Compound, Case, Theory, Remark, Isotropic hyperfine coupling constant of ¹⁷⁷Hf [MHz], Axial part (A∥ − A_iso)/2 of the ¹⁷⁷Hf hyperfine tensor [MHz]
baddeleyite-type HfO₂, "F-on-O substitution (FO), charge 0, spin 1/2, on the O site with 3 Hf at a mean 2.08 Å, about C1 symmetry, nucleus: Hf with 7 O at 2.04 to 2.25 Å, 3.53 Å from the atom with the most spin", HSE06, "hardly checked against measurements for such a metal; the orbital term is left out, and may be large; the isotropic part lacks core polarization", 11.4, -0.35